Simulation summary

MACE-MPA-0 (machine-learned potential) gives SrZnO2 in P3_121 a shear modulus (Hill average) of 29.28 GPa, a Young's modulus (Hill average) of 79.05 GPa, an elastic constant C11 of 132.2 GPa, an elastic constant C12 of 79.49 GPa, an elastic constant C13 of 63.46 GPa and an elastic constant C33 of 118.3 GPa.
PET-OMat-S (machine-learned potential) predicts that ordered Rb0.5K0.5CaP in P4mm has a shear modulus (Hill average) of 10.30 GPa, a Young's modulus (Hill average) of 26.92 GPa, an elastic constant C11 of 46.92 GPa, an elastic constant C12 of 5.52 GPa, an elastic constant C13 of 16.48 GPa and an elastic constant C33 of 38.55 GPa.
PET-OMAD-S (machine-learned potential) gives CdSO4 in Cmcm a shear modulus (Hill average) of 27.33 GPa, a Young's modulus (Hill average) of 71.00 GPa, a Poisson's ratio (Hill average) of 0.299, a longitudinal speed of sound in a polycrystal of 4.678 km/s, a transverse speed of sound in a polycrystal of 2.504 km/s and an elastic Debye temperature of 352.0 K.
PET-OMat-S (machine-learned potential) gives Ca2IrZnC in P4/mmm a shear modulus (Hill average) of 40.79 GPa, a Young's modulus (Hill average) of 103.1 GPa, an elastic constant C11 of 126.3 GPa, an elastic constant C12 of 6.79 GPa, an elastic constant C13 of 28.29 GPa and an elastic constant C33 of 366.3 GPa.
EAM (force field) gives CuAgAl10 in C2/m a shear modulus (Hill average) of 31.02 GPa, a Young's modulus (Hill average) of 83.30 GPa, a highest zone-centre vibration of the computed cell of 306.9 cm⁻¹, an energy of mixing from AgAl5 and CuAl5 in the P-3m1 structure of 0.536 meV/atom, a Poisson's ratio (Hill average) of 0.343 and a longitudinal speed of sound in a polycrystal of 5.873 km/s.
PET-OMat-S+D3(BJ) (machine-learned potential) gives ordered LaAlSe1.5S0.5 in Cm a shear modulus (Hill average) of 37.36 GPa, a Young's modulus (Hill average) of 93.72 GPa, a highest zone-centre vibration of the computed cell of 332.6 cm⁻¹, an energy of mixing from LaAlSe2 and LaAlS2 in the Pm structure of 18.44 meV/atom, a Poisson's ratio (Hill average) of 0.254 and a longitudinal speed of sound in a polycrystal of 4.617 km/s.
SevenNet-l3i5 (machine-learned potential) gives LaAgIn5 in P4/mmm a shear modulus (Hill average) of 9.52 GPa, a Young's modulus (Hill average) of 26.86 GPa, an elastic constant C11 of 62.09 GPa, an elastic constant C12 of 42.95 GPa, an elastic constant C13 of 45.32 GPa and an elastic constant C33 of 63.75 GPa.
r2SCAN predicts that GaAl5As6 in Pmm2 has a shear modulus (Hill average) of 45.53 GPa, a Young's modulus (Hill average) of 113.8 GPa, a Poisson's ratio (Hill average) of 0.250, a Vickers hardness (empirical estimate) of 6.876 GPa and a longitudinal speed of sound in a polycrystal of 5.872 km/s.